Q: What does r2SCAN+rVV10 give for an O atom (bonded to C, and to Hf of the surface; accepting an H bond from O) of intact adsorbed acetylacetone (enol) on aminated monoclinic HfO2(001), with 3.8 bridging NH2 and 3.8 bridging OH per nm² (coverage 0.95 per nm²) (remark: the surface is metastable, as it has a lower form; at best metastable, as a reacted form is lower)?
A: The bond distance R(O–C) is 1.25 Å, the O–Hf(surf) bond length is 2.47 Å, the H···acceptor distance of the hydrogen bond accepted from O is 1.76 Å and the z − z(top heavy atom of the adsorbate-free surface) is 1.0 Å.